First-principles data

* Al₄Ga₃As₇ (space group #160), R3m chemical order, 14% hetero-pairs: HSE06 (remark: doubtful: it includes the strain energy of another functional's geometry) E_rel (reference: R3m ordering, 29% unlike pairs) -0.589 meV/atom
* Zn7S4Se3 (space group R3m), R3m order with 43% unlike pairs: PBE E_rel (reference: R3m ordering, 29% unlike pairs) 0.201 meV/atom